Calculated properties

| formula | system | theory | remark | reactive adsorption energy from the gas (negative if exothermic) [eV] |
|---|---|---|---|---|
| Si(nPr)(OMe)3 adsorbed on bare α-MoO3(010) | coverage 0.77 per nm², reacted: split into SiC3H9O3 (on Mo and O) and C3H7O (with O from the surface, unbound), 1 Si-C bond opened | ωB97M-V//r2SCAN+rVV10 | not checked against measurements; other products may be lower | -1.40 |
| CH2 on Si(100)-(2×1) bearing an OH–H pair on every dimer in the same-side (non-alternating) arrangement along the row | coverage 0.85 per nm², reacted: its C on 2 Si, inserted into a surface bond, and in the surface 1 Si-Si bond opened | r2SCAN+rVV10 | not checked against measurements; other products may be lower | -4.87 |
| adsorbed H2Se on a bare α-Al2O3 (0001) surface | coverage 0.73 per nm², reacted: split into SeH (on Al) and H (on O), 1 Se-H bond opened | r2SCAN+rVV10 | not checked against measurements; other products may be lower | -1.68 |
| NH2 adsorbed on amorphous SiO2 with 2.1 OSiMe3 and 2.1 OH per nm² | coverage 0.69 per nm², reacted: its N on 1 Si, CH3 came loose from the slab, and in the surface 1 Si-C bond opened | RPBE-D3//r2SCAN+rVV10 | not checked against measurements; one small patch, and a learned potential made the glass; the surface is metastable, as it has a lower form; other products may be lower | -0.85 |